[PET-OMat-S (machine-learned potential)] trigonal BaY₃Al₈ (P3m1, trigonal): shear modulus (Hill average) = 49.02 GPa, Young's modulus (Hill average) = 117.6 GPa, elastic constant C11 = 136.9 GPa, elastic constant C12 = 31.98 GPa, elastic constant C13 = 35.33 GPa, elastic constant C33 = 109.9 GPa